Calculated properties

At the r2SCAN meta-GGA level, Au migration by the vacancy mechanism in TaN (P-62m) (on Ta's site, paired with a vacancy of Ta) (remark: this method missed its lab check; may not be converged with the cell's size) shows an activation energy of diffusion at a fixed vacancy concentration of 3.85 eV. According to CCSD(T)//ωB97X-D3(BJ), the gas-phase ion-pair formation e⁻ + YCl3(NCMe) → YCl3⁻ + MeCN⁺ + e⁻ (NCMe: acetonitrile) (remark: not checked against measurements) has a thermochemical threshold energy at 0 K of 11.96 eV. At the r2SCAN-D4/SMD//B3LYP-D4 level, HBr-mediated Cd–S bond scission in the CdS model cluster Cd(OH)(H2O)2-SH in water (3 further explicit waters, etchant at 1 mol/L, its parts already together, a path on which the metal first binds the new group) (remark: this method missed its lab check; includes the metal's uptake of water; the metal may hold too few waters) shows a Gibbs energy of the reactant complex relative to the separated reactants (25 °C) of -66.5 kJ/mol, a Gibbs energy of the first transition state relative to the separated reactants (Cd-Br forms, 25 °C) of -59.7 kJ/mol, a Gibbs energy of the intermediate relative to the separated reactants (with the bond whole and a new group other than water on the metal, 25 °C) of -86.8 kJ/mol, a Gibbs energy of the second transition state relative to the separated reactants (Cd-S breaks, 25 °C) of -33.0 kJ/mol and a Gibbs energy of the product complex relative to the separated reactants (25 °C) of -44.7 kJ/mol. According to r2SCAN meta-GGA, a Zn atom (bonded to 4 O; to 5 O without the defect; 2.56 Å from the defect) at an O vacancy holding two H (charge 0; as two H on metals; the missing O was bonded to 2 In and 2 Zn; nearest metals Zn at 1.8 Å, In at 2.2 Å, In at 2.4 Å, Zn at 2.6 Å and Ga at 3.3 Å) in amorphous phase of In-Ga-Zn-O with 1:1:2 cation stoichiometry (remark: not checked against measurements; a learned potential made the glass; with the core hole its sign may differ) has an initial-state Zn 1s binding-energy shift (relative to its element's mean in the defect-free film) of 0.66 eV and an initial-state Zn 1s binding-energy shift (relative to the same atom without the defect) of 0.25 eV. At the r2SCAN+rVV10 level, a gain peak (mostly the bend of OH bonded to Ga and In) in the infrared difference spectrum (after less before, reacting groups only, field normal to the surface, 20 cm-1 line width) of the step O-AlCl2* + H2O → O-AlCl(OH)* + HCl (earlier: AlCl3 monomer binds at O-H and loses Cl as HCl) on a-InGaZnO4 (6.9 OH/nm²) (1.2 nm² cell) (remark: not checked against measurements; one small patch, and a learned potential made the glass; noisy force constants; the product may have lower forms) shows an infrared intensity gained (per cell, as that of one line of the same height) of 7.2 km/mol. At the r2SCAN ΔSCF on r2SCAN+rVV10 geometries level, a C atom (in C3H9Si; bonded to 3 H and Si; one of 3 alike) of the adsorbed product of the step SiMe3(NHSiMe3) → SiMe3* + NHSiMe3* on pristine TiN(100) (coverage 0.86 per nm²) (remark: its lab check passed, but had no case like this; the program warned about the relaxation's electronic state; the product may have lower forms; the hole is probably overscreened in this small cell) shows a core-level C 1s binding energy (from the Fermi level, calibrated to one measured line) of 285.40 eV. At the LAK on r2SCAN geometries level, a Zn atom (bonded to 4 O; 3.84 Å from the defect) at an O vacancy holding one H (charge +1; as H on metal; the missing O was bonded to 3 In and 1 Zn; nearest metals In at 2.0 Å, Zn at 2.3 Å, In at 2.4 Å, In at 2.5 Å and Zn at 2.8 Å) in amorphous phase of In-Ga-Zn-O with 2:1:3 cation stoichiometry (remark: such values missed their lab check; a learned potential made the glass) shows a quadrupole coupling C_Q of ⁶⁷Zn of 44.6 MHz. According to r2SCAN ΔSCF on HSE06 geometries, an O atom (bonded to 2 Si at 1.62 to 1.64 Å with an angle of 132°; 3.1 Å from the defect's centre; 2.9 Å into the amorphous SiO2 from the interface) at an O vacancy (charge 0; 0.2 Å into the Si0.5Ge0.5 from the interface) in a stack of SiO2 on Si0.5Ge0.5(001) strained to Si (remark: atoms' shifts narrowly missed their lab check; one small model of the interface; the alloy is an ordered stand-in) has a core-level O 1s binding-energy shift (relative to the mean line inside the amorphous SiO2 without the defect) of -0.16 eV.